First-principles data

- Y5Pd2 (C2/c, no. 15): r2SCAN (remark: the magnetic order is undecided) largest site-resolved magnetic moment 0.03 μ_B, magnetic polarization J 0.02 T, absolute spin polarisation at the Fermi level 12 %, min(E_non-FM) − E_FM 2 meV per magnetic atom
- MnGaGe (Immm, no. 71): r2SCAN largest site-resolved magnetic moment 3.30 μ_B, magnetic polarization J 0.00 T, absolute spin polarisation at the Fermi level 0.00 %, min(E_non-FM) − E_FM -106 meV per magnetic atom; vs observed: MnGaGe (Cu2Sb type, P4/nmm): ordered moment 1.66 μB (for Mn, M(I) site); MnGaGe (P4/nmm): saturation magnetisation 0.417 T (293 K)
- LiNiVO4 (P4322, no. 95): r2SCAN+U (remark: the magnetic order is undecided) largest site-resolved magnetic moment 1.67 μ_B, magnetic polarization J 0.34 T, min(E_non-FM) − E_FM 0.0 meV per magnetic atom
- CaFe5As3 (P21/m, no. 11): r2SCAN largest site-resolved magnetic moment 3.15 μ_B, magnetic polarization J 0.31 T, absolute spin polarisation at the Fermi level 15 %, min(E_non-FM) − E_FM -56 meV per magnetic atom
- LiVSiO4 (Cmcm, no. 63): r2SCAN+U largest site-resolved magnetic moment 1.52 μ_B, magnetic polarization J 0.00 T, min(E_non-FM) − E_FM -42 meV per magnetic atom
- ZrFe2P2 (I4/mmm, no. 139): r2SCAN (remark: the magnetic order is undecided) largest site-resolved magnetic moment 0.24 μ_B, magnetic polarization J 0.00 T, absolute spin polarisation at the Fermi level 0.00 %, min(E_non-FM) − E_FM 0.0 meV per magnetic atom
- Sr2NiH5 (I4mm): r2SCAN+rVV10 largest site-resolved magnetic moment 0.68 μ_B, magnetic polarization J 0.00 T, min(E_non-FM) − E_FM -54 meV per magnetic atom
- Sr5Sn2Bi (I4/mcm, no. 140): PBEsol (remark: the magnetic order is undecided) largest site-resolved magnetic moment 0.02 μ_B, magnetic polarization J 0.01 T, absolute spin polarisation at the Fermi level 9 %